Calculated properties

formula  space group  system  theory  remark  result
α-cristobalite SiO₂(101) slab with single (Q3) silanols at a coverage of 4.9 nm⁻²  -  C atom (in C2H7O3Si; bonded to 3 H and Si; one of 2 alike) of the adsorbed product of the step O-SiHMe2* + O3 → O-SiMe2(OOOH)* (earlier: SiH2Me2 binds at O-H and loses H as H2), coverage 0.61 per nm²  PBEsol ΔSCF on r2SCAN+rVV10 geometries  its lab check passed, but had no case like this; the product may have lower forms  binding energy Eb of the carbon 1s level with respect to the vacuum level of the surface without adsorbates (calibrated to one measured line) 289.74 eV
monoclinic hafnium(IV) oxide  P2₁/c  (V(O)–Lu(Hf)) defect complex, charge +1, on the O site with 3 Hf at 2.04 to 2.14 Å, atom: Lu with 6 O at 2.13 to 2.27 Å, part of the defect  HSE06 ΔSCF on r2SCAN geometries  such values missed their lab check, which had only other elements  Lu 4d core-level shift with respect to Lu_Hf in the -1 charge state 0.92 eV